formula & space group & case & functional & result \\
\hline
ordered In$_{0.5}$Al$_{1.5}$O$_3$ & No. 8 & (010) biaxial strain, ε = +2.4% & HSE06@PBE & computed electronic band gap 4.74 eV \\
ZrTi$_2$N$_3$ & No. 12 & Immm ordered phase & DFT-PBEsol & near-Fermi-level density of states (DOS, window half-width ≈ 0.4 eV) 0.416 states/eV per atom \\